Within r2SCAN+rVV10 on r2SCAN geometries, (111) cleavage through a layer of substitutional Ge on Si sites in Si (elemental silicon) [Fd-3m, no. 227] (7.8 Ge atoms/nm² (1 per primitive in-plane cell), charge-neutral supercell, cleaved between atomic layers 2.36 Å apart) (remark: not checked against measurements) is found to have a W_sep(with Ge) − W_sep(pure) per Ge atom for rigid cleavage of -0.15 eV, a critical stress σc for rigid cleavage, estimated at the r²SCAN peak-stress opening of 21.4 GPa and a relative change in cohesive strength vs. the pure crystal (estimated at the r2SCAN peak-stress separation) of -5.7 %.
Within RPBE on rescaled r2SCAN geometries, (111) cleavage through a layer of substitutional Ge on Ir sites in Ir (iridium) [Fm-3m, no. 225] (3.91 Ge atoms/nm² (1 per 4 primitive surface cells), charge-neutral supercell, cleaved between atomic layers 2.22 Å apart) (remark: not checked against measurements) is found to have a W_sep(with Ge) − W_sep(pure) per Ge atom for rigid cleavage of -0.92 eV, a critical stress σc for rigid cleavage, estimated at the r²SCAN peak-stress opening of 31.7 GPa and a relative change in cohesive strength vs. the pure crystal (estimated at the r2SCAN peak-stress separation) of -15.1 %.